Formula & Symmetry & System & Theory & Remark & Result \\
\hline
MnFe$_{3}$Co$_{2}$ & Cmmm, orthorhombic & (100) slab, 7.9 Å thin film & vdW-DF-cx & - & density of states within about 0.2 eV of the Fermi level 1.051 states/eV per atom; spin polarisation near the Fermi level -22.97 %; largest spin moment on one atom 3.473 μB \\
MnAu$_{3}$ & I4/mmm, tetragonal & - & BEEF-vdW & - & density of states within about 0.2 eV of the Fermi level 0.390 states/eV per atom; mean Fermi velocity 7.347 10⁵ m/s; spin polarisation near the Fermi level -27.00 %; largest spin moment on one atom 4.010 μB \\
Y$_{2}$PtSi & P2$_{1}$/m, monoclinic & (001) slab, 14.6 Å thin film & r²SCAN+SOC & - & density of states within about 0.2 eV of the Fermi level 0.338 states/eV per atom \\
SnAu & Pm-3m, cubic & (110) slab, 9.9 Å thin film & PBEsol+SOC & - & density of states within about 0.2 eV of the Fermi level 0.463 states/eV per atom \\
UNI & P4/nmm & - & MS1 & doubtful & density of states within about 0.2 eV of the Fermi level 0.969 states/eV per atom; spin polarisation near the Fermi level 100 % \\
Ta$_{4}$WC$_{5}$ & - & (100)-oriented film, ≈14-Å-thick layer, film plane {211} in the underlying cubic frame, outermost Ta exchanged for V & GGA-PBEsol & - & density of states within about 0.2 eV of the Fermi level 0.432 states/eV per atom; spin polarisation near the Fermi level 11.97 %; largest spin moment on one atom 0.443 μB \\
Au$_{2}$Ag$_{8}$Zn & - & (001)-oriented film, ~12 Å thick, indexed on the ordered crystal's axes & HSE & - & density of states within about 0.2 eV of the Fermi level 0.229 states/eV per atom \\
Ba$_{2}$Zn & I4/mcm, tetragonal & (101) slab, 5.5 Å thin film & optPBE-vdW & - & density of states within about 0.2 eV of the Fermi level 1.850 states/eV per atom \\
CaRuP & - & (100)-oriented film, thickness: approx. 12 Å, indexing: ordered cell, substitution: Mg for outermost Ca & HSE & - & density of states within about 0.2 eV of the Fermi level 0.488 states/eV per atom \\
MgSc$_{2}$Au$_{4}$In & - & (11-20)-oriented film, thickness ≈ 12 Å, indexed as {110} in the underlying cubic cell & GGA-PBEsol & - & density of states within about 0.2 eV of the Fermi level 0.537 states/eV per atom \\
Y$_{2}$ZrSb$_{3}$ & I4/mmm, tetragonal & - & SOGGA & - & density of states within about 0.2 eV of the Fermi level 0.382 states/eV per atom \\
Y$_{2}$PTe & R-3m, rhombohedral & (11-20) slab, 8.1 Å thin film & r²SCAN+SOC & - & density of states within about 0.2 eV of the Fermi level 0.480 states/eV per atom \\
RuCoNi$_{2}$ & R-3m, rhombohedral & (11-20) slab, 5.1 Å thin film & HSE & - & density of states within about 0.2 eV of the Fermi level 0.299 states/eV per atom; spin polarisation near the Fermi level -8.34 %; largest spin moment on one atom 2.261 μB \\
YNiZnSi$_{2}$ & I-4m2, tetragonal & (100) slab, 7.8 Å thin film & GGA-PBEsol & - & density of states within about 0.2 eV of the Fermi level 0.530 states/eV per atom \\
LaPt & - & (110) film, about 13 Å thick, with Sm for the outermost La & GGA-PBEsol & - & density of states within about 0.2 eV of the Fermi level 2.210 states/eV per atom; spin polarisation near the Fermi level 76.27 %; largest spin moment on one atom 5.587 μB \\
Ru$_{3}$Ga$_{2}$Al & Cmmm, orthorhombic & (100) slab, 8.4 Å thin film & GGA-PBEsol & - & density of states within about 0.2 eV of the Fermi level 1.010 states/eV per atom \\
Hf$_{2}$TaSi$_{2}$ & - & (100)-oriented film, thickness: approx. 14 Å, indexing: ordered cell, substitution: Nb for outermost Hf & r²SCAN & - & density of states within about 0.2 eV of the Fermi level 0.673 states/eV per atom \\
SrPd$_{2}$Al & Pmmn, orthorhombic & (010) slab, 3.4 Å thin film & LDA & doubtful & density of states within about 0.2 eV of the Fermi level 1.211 states/eV per atom \\
SrCa$_{2}$Mg$_{2}$Ga$_{2}$ & R-3m, rhombohedral & (11-20) slab, 9.7 Å thin film & r²SCAN+SOC & - & density of states within about 0.2 eV of the Fermi level 0.501 states/eV per atom \\
Sr$_{6}$Pt$_{2}$Au & P-31m, trigonal & (10-10) slab, 12.9 Å thin film & GGA-PBEsol & doubtful & density of states within about 0.2 eV of the Fermi level 0.511 states/eV per atom \\
Pd$_{2}$NiAu$_{3}$Sn$_{6}$ & C2/m, monoclinic & (110) slab, 8.1 Å thin film & optB86b-vdW & - & density of states within about 0.2 eV of the Fermi level 0.552 states/eV per atom \\
Sc$_{2}$Co$_{2}$Zn & Immm, orthorhombic & (100) slab, 9.8 Å thin film & vdW-DF2 & - & density of states within about 0.2 eV of the Fermi level 0.741 states/eV per atom \\
Mg$_{4}$NiAu$_{2}$ & R-3m, rhombohedral & - & r²SCAN+rVV10 & - & density of states within about 0.2 eV of the Fermi level 0.337 states/eV per atom \\
GaAlAsSb & Cm, monoclinic & (010) slab, 8.0 Å thin film & GGA-PBEsol & - & density of states within about 0.2 eV of the Fermi level 0.441 states/eV per atom \\
Ti$_{2}$Ta$_{2}$Zn & Fmmm, orthorhombic & - & HISS & - & density of states within about 0.2 eV of the Fermi level 0.626 states/eV per atom \\
MnCo$_{5}$Zn$_{2}$ & I4/mmm, tetragonal & (100) slab, 6.0 Å thin film & GGA-PBEsol & - & density of states within about 0.2 eV of the Fermi level 1.166 states/eV per atom; spin polarisation near the Fermi level -44.08 %; largest spin moment on one atom 3.088 μB \\
V4MoIr5 & P4/mmm & - & r²SCAN+SOC & - & density of states within about 0.2 eV of the Fermi level 0.960 states/eV per atom \\
NiAu$_{4}$Zn$_{3}$ & P4/mmm, tetragonal & (110) slab, 4.4 Å thin film & AM05 & doubtful & density of states within about 0.2 eV of the Fermi level 0.453 states/eV per atom \\
Y$_{2}$Fe$_{2}$CSn$_{2}$ & C2/m, monoclinic & (010) slab, 8.1 Å thin film & r²SCAN & - & density of states within about 0.2 eV of the Fermi level 0.542 states/eV per atom; spin polarisation near the Fermi level 10.41 %; largest spin moment on one atom 2.424 μB \\
rock-salt ScSe & Fm-3m & - & r²SCAN+D3(BJ) & - & density of states within about 0.2 eV of the Fermi level 0.589 states/eV per atom; mean Fermi velocity 6.774 10⁵ m/s \\
BaScAu & P4/nmm, tetragonal & (100) slab, 7.2 Å thin film & r²SCAN & - & density of states within about 0.2 eV of the Fermi level 1.562 states/eV per atom \\
VHf3NbC5 & Imm2 & (010) surface, 4.5 Å film & MGGAC & doubtful & density of states within about 0.2 eV of the Fermi level 0.404 states/eV per atom \\